Calculated properties

Si, Ge-Te pair (Ge_Si–Te_Si), charge 0 by r2SCAN (remark: such values missed their lab check; one k-point can split like atoms by about 0.3 eV; the frozen core may make Si's shifts 10 to 20% too large) -> ΔE_B(Si 2p) relative to the perfect crystal (initial state, mean of 3 atoms 4.7 Å from the defect centre) 0.03 eV
gaseous AsMe2(tBu), name: (tert-butyl)dimethylarsine by binary-encounter-Bethe (BEB) theory on Hartree-Fock orbitals with an ωB97M-V threshold (remark: not checked against measurements) -> position of the maximum in the electron ionisation cross-section 70 eV
a (111) superlattice of perovskite BaTiO3 and BaZrO3, 1 and 1 cation planes in turn, stress-free by r²SCAN+rVV10 (remark: not checked against measurements) -> relative energy ΔE referenced to 0.5 perovskite BaTiO3 and 0.5 perovskite BaZrO3 -7.9 meV per formula unit
BAs (F-43m), O on As's site at the B core of the 30° Shockley partial, Burgers vector 1/6⟨112⟩, line along ⟨110⟩, glide plane (111), core structure: glide set, with its core atoms paired along the line, one defect per 13.5 Å of line by r2SCAN (remark: this method missed its lab check in Si; the clean dislocation would itself be charged) -> defect–dislocation binding energy for q = 0, positive for attraction 1.51 eV
aluminum nitride AlN, B-Y pair (B_Al–Y_Al), charge 0, Cs symmetry, local vibrational mode: the highest of 3, mainly a stretch of N-B by r2SCAN -> Δω_harm (¹¹B→¹⁰B at defect B) 32.3 cm⁻¹, change in harmonic vibrational frequency upon ¹⁵N labeling of one ¹⁴N located 1.47 Å from the B of the defect -10.2 cm⁻¹
amorphous In-Ga-Zn oxide (In:Ga:Zn = 1:3:6), Ga atom (neighbours O at 1.83, 1.84 and 1.90 Å; H at 1.61 Å; nearest metal Zn at 2.99 Å; 1.61 Å from the defect) at an O vacancy holding one H (charge +1; as H on metal; the missing O was bonded to 2 Ga and 2 Zn; nearest metals Zn at 1.8 Å, Ga at 1.9 Å, Ga at 2.4 Å, Zn at 2.4 Å and Ga at 3.5 Å) by r2SCAN (remark: such values missed their lab check; a learned potential made the glass) -> ⁷¹Ga quadrupolar coupling constant C_Q 14.7 MHz, quadrupolar asymmetry 0.00
polar orthorhombic (Pca21) ZrO2 with Ba on 3.12% of the cation sites and W on 3.12% of the cation sites, stress-free, one quasi-random Zr30BaWO64 cell, uniform polarization reversal with oxygen crossing the cation planes, through Pbcm by r²SCAN+rVV10 (remark: this method missed its lab check; real films switch at far lower fields) -> intrinsic coercive field from max. dE/dP along the path, forward switching 13.4 MV/cm, backward intrinsic coercive field (maximum-slope estimate from the switching path) 15.1 MV/cm
a-SiO2 (4.1 OH/nm²), band of the bend of CH bonded to two C and Hf (mixed with the C-C stretch of CH bonded to two C and Hf; the 3rd highest in wavenumber of 6 such; 2 modes per cell) at the reacting site after the step O-H* + (O)2Hf(C5H5)(NMe2)* → (O)3Hf(C5H5)* + HNMe2 (earlier: HfCp(NMe2)3 binds at O-H and loses NMe2 as HNMe2, then the grafted group loses NMe2 as HNMe2 to another O-H), 1.5 nm² cell by rev-vdW-DF2 (remark: not checked against measurements; one small patch, and a learned potential made the glass; the product may have lower forms) -> I_IR per cell (E ⊥ surface) 1.1 km/mol
elementary step Ni(CH2CHCH2)2* → Ni(CH2CHCH2)(CH2CCH2)* + H* on NiSi2(111) (Si termination) with CH3 pre-adsorbed at 5.2 per nm², 1.15 nm² cell by rev-vdW-DF2 (remark: this method missed its lab check on clean surfaces' barriers; the surface itself rearranges) -> activation energy from the adsorbed reactant 1.62 eV, saddle-point energy with respect to the gaseous reactant 0.00 eV
unsupported 6-cation-layer (011) slab cleaved from ferroelectric o-ZrO2 (Pca21), polar axis c, bare by r²SCAN+rVV10 (remark: not checked against measurements; it may have no barrier to the lower form; only metastable) -> cation layer 1 effective coordination number (layers numbered from the +P face) 4.5, cation layer 2 effective coordination number (layers numbered from the +P face) 6.2, cation layer 3 effective coordination number (layers numbered from the +P face) 6.4, cation layer 4 effective coordination number (layers numbered from the +P face) 6.6, cation layer 5 effective coordination number (layers numbered from the +P face) 6.2, cation layer 6 effective coordination number (layers numbered from the +P face) 5.3
β-Ga2O3 (C2/m), Ca on Ga's site next to Zr on Ga's site, in its lowest form at each charge by HSE06 (remark: the supercell may bias an open shell's anisotropy; not checked against measurements) -> formation energy relative to the unstrained crystal at -1.5% hydrostatic volume strain, charge +1, Fermi energy at the valence band edge 355 meV, formation energy relative to the unstrained crystal at +1.5% hydrostatic volume strain, charge +1, Fermi energy at the valence band edge -368 meV, ΔE_form (+2% biaxial strain, (001) plane, q = +1, E_F at VBM) -617 meV, formation energy change ΔE_form at the VBM for defect charge +1 (uniaxial stress ∥ [100], -1% strain) 76 meV, formation energy change ΔE_form at the VBM for defect charge +1 (uniaxial stress ∥ [100], +1% strain) -73 meV
AlI3 adsorbed on Al/Sc-terminated Al3Sc(111) precovered with 4.3 N(CH3)2 per nm², 1.16 nm² cell by RPBE//rev-vdW-DF2 (remark: the same calculation in rev-vdW-DF2 missed its lab check on clean surfaces; an adsorbed state may be short-lived) -> energy of adsorption (negative = exothermic) 0.52 eV
indium phosphide InP (F-43m), (100) cleavage, cut between atomic planes 1.48 Å apart, with P outermost on one side and In on the other by PBEsol on rescaled r²SCAN geometries (remark: not checked against measurements; may be of another magnetic state) -> peak cohesive stress in unrelaxed cleavage, approximated by the stress at r2SCAN's peak-stress opening 22.8 GPa
Ge(100)(2×1) with two H atoms per dimer (one on each Ge), etch step Br2(g) → Br (on a further H) + Br (on the site's own Ge and its neighbour Ge), with the surface's Ge-Ge (the named bond) and Ge-H parted, which frees HBr (the first reaction of Br2 near the Ge-Ge dimer bond of (*Ge)2(*GeH)GeBr), 1.28 nm² cell by r²SCAN+rVV10 (remark: so low a frequency is only rough) -> lower bound on the imaginary frequency of the transition state 43 cm⁻¹
amorphous SiOₓ with x = 1.75 (modelled as Si40O70), reaction Si-O + HCl → Si-Cl + H-O of one molecule with one Si-O bond, at one 1.64 Å bond picked for a low product, with the attacked Si bonded to 3 O and 1 Si, and the leaving O to 2 Si at an angle of 139° to the bond by r²SCAN on r²SCAN+rVV10 geometries (remark: not checked against measurements; the glass is a bond-switching model) -> energy of the molecular precursor state relative to the gas-phase molecule plus the empty glass 0.94 eV
a-InGaZnO (In:Ga:Zn = 2:1:3), O atom (neighbours Zn at 1.92 Å (which has 4 O), In at 2.04 Å (5 O), In at 2.06 Å (6 O)), defect-free, quenched sample 1, 1 eV broadening, energy scale calibrated to ZnO's measured peak by LAK with a full core hole on r²SCAN geometries (remark: such values missed their lab check; a learned potential made the glass) -> O K-edge onset energy (σ = 0.25 Mb) 531.28 eV, O K-edge absorption centroid position in the 528–548 eV window 538.48 eV, energy position of peak 1 of 3 in the O K-edge X-ray absorption near-edge structure 534.5 eV, O K-edge photoabsorption peak location (no. 2 of 3) 536.6 eV, O K-edge absorption peak energy (3rd of 3 peaks) 538.8 eV
a-InGaZnO (In:Ga:Zn = 1:3:2), Zn atom (bonded to 4 O; 2.69 Å from the defect) at an O vacancy holding two H (charge +2; as one H on metal and a hydroxyl; the missing O was bonded to 2 Ga and 2 Zn; nearest metals Zn at 1.5 Å, Ga at 1.9 Å, Zn at 2.2 Å, Ga at 2.3 Å and Ga at 3.3 Å) by HSE06 on r²SCAN geometries (remark: such values missed their lab check; a learned potential made the glass) -> nuclear quadrupole coupling constant C_Q of ⁶⁷Zn 31.3 MHz
h-BN (P63/mmc), vacancy of B, net spin 2 μB at charge -1 and 1 μB at charge -2 by HSE06 + one-dimensional multiphonon theory (remark: one vibration describes it poorly; other routes probably dominate; such values missed their lab check badly, and real capture can be far faster) -> direct nonradiative multiphonon hole capture cross section at T = 300 K, initial charge state -2 2.1e-24 cm², direct nonradiative multiphonon hole capture cross section at T = 150 K, initial charge state -2 3.8e-24 cm², direct nonradiative multiphonon hole capture cross section at T = 450 K, initial charge state -2 1.7e-24 cm², C_p (300 K, direct multiphonon capture, defect charge q = -2 before capture) 1.5e-17 cm³/s, activation energy of the hole capture cross section near 300 K for charge state -2 -0.02 eV
HfF4(-111) surface, ligand transfer F* + AlCl(CH3)2 → Cl* + AlF(CH3)2, which hands Cl to a top Hf atom (originally bonded to 6 F), 1.78 nm² cell by rev-vdW-DF2//r²SCAN+rVV10 (remark: not checked against measurements) -> energy of the most stable bound configuration located relative to reactants at infinite separation -1.52 eV, energy of the separated products relative to the most strongly bound state found 1.51 eV
4H-CSi, Rh interstitial (Rh_i), 4H polytype, charge +2, spin 1/2, about Cs symmetry, nucleus: C with 4 Si at 1.88 to 1.99 Å and 1 Rh at 2.32 Å, 2.32 Å from the atom with the most spin by DD-PBE0 on HSE06 geometries -> A_iso(¹³C) 56.5 MHz, axial component b of the carbon-13 hyperfine tensor (A∥ = a + 2b) 10.9 MHz, integrated spin magnetization in the atom's Voronoi volume 0.113 electrons
gas-phase formation of Ti(CH3)4 and Al(CH3)2Br from Ti(CH3)3Br and Al(CH3)3 via ligand exchange by collision-limit rate theory on CCSD(T)//ωB97X-D3(BJ) (remark: not checked against measurements; no saddle was found, and the real rate may be far lower) -> log10 k_∞ at 100 °C (upper limit, k_∞ in cm³ molecule⁻¹ s⁻¹) -14.6, log10 k_∞ at 200 °C (upper limit, k_∞ in cm³ molecule⁻¹ s⁻¹) -13.5, log10 k_∞ at 300 °C (upper limit, k_∞ in cm³ molecule⁻¹ s⁻¹) -12.8, log10 k_∞ at 400 °C (upper limit, k_∞ in cm³ molecule⁻¹ s⁻¹) -12.2
ZrSiO4 in non-crystalline form, reaction Zr-O + NH3 → Zr-NH2 + H-O of one molecule with one Zr-O bond, at one 1.99 Å bond picked as typical, with the attacked Zr bonded to 6 O, and the leaving O to 3 Zr at angles of 107° and 119° to the bond, at the transition state by r²SCAN+rVV10 (remark: a learned potential made the glass; other bonds change too; the attacked bond doesn't fully break) -> ν_imag (rest of the glass frozen) 847 cm⁻¹, Zr(attacked)–O(leaving) distance 2.21 Å, d(Zr–N) between the attacked atom and the N from the molecule 2.38 Å, separation of the migrating hydrogen from the molecule-derived nitrogen 1.34 Å, distance between the leaving-group oxygen and the transferring hydrogen 1.14 Å
reaction RhCp(CO)2* + O* → Rh(CO)2* + cyclo[CH(O)CHCHCHCH]* on Rh(211) precovered with 7.9 O per nm², 1.78 nm² cell by RPBE//rev-vdW-DF2 (remark: the layer rearranges into a higher form than its reference, and a lower one may exist; the clean surface's cell may differ in width) -> ΔΔE_TS (covered − clean, each vs. gas phase) 3.79 eV
Zn0.67Mg0.33O:In with compensating cation vacancies, layered hexagonal with the layers fixed flat, cation-site fractions 8.33% In and 4.17% vacant, stress-free, one quasi-random Zn26Mg16In4O48 cell by r2SCAN (remark: not checked against measurements) -> ΔE vs. wurtzite (B4) -0.4 meV per formula unit